Zr3B5C in P-62m, no. 189; r2SCAN meta-GGA; ΔEf -0.84 eV per atom